Crystal	Symmetry	Theory	Shear modulus μ [GPa]	Young modulus [GPa]
monoclinic GdMoO₅	P2₁/c	r2SCAN meta-GGA	29	77
tetragonal Ni₃₄O₄₀Ti₃	I4/mmm	r²SCAN+U	97	249
trigonal La₂O₂Se (lanthanum oxyselenide)	P3̄m1	r2SCAN meta-GGA	50	129
orthorhombic Al₂Pd₅Zn	Pbam	r²SCAN+rVV10	71	188
trigonal Mo₆O₁₇Tl	P3̄m1	r2SCAN meta-GGA	40	100
Ir3Te8	R-3	r²SCAN+rVV10	59	142
monoclinic MnSe₄Ti	P2/m	r2SCAN meta-GGA	15	37
ilmenite-type magnesium metastannate	R3̄	r2SCAN meta-GGA	85	216
Au2ZnAl	P4mm	r2SCAN meta-GGA	40	106
orthorhombic CsPd₂Sb	Pmmn	r²SCAN+rVV10	15	39
TlBiP2Se6	P21/c	r²SCAN+rVV10	11	30
monoclinic Ga₃N₄Sc	Cm	r2SCAN meta-GGA	80	208
orthorhombic LaMn₂O₈Sr₃	Amm2	r2SCAN meta-GGA	78	198
LiMgAlH6	P321	r²SCAN+rVV10	35	85
Zr5In4Al	P4/m	r2SCAN meta-GGA	56	142
orthorhombic AlBa₂Pt	Amm2	r2SCAN meta-GGA	10	27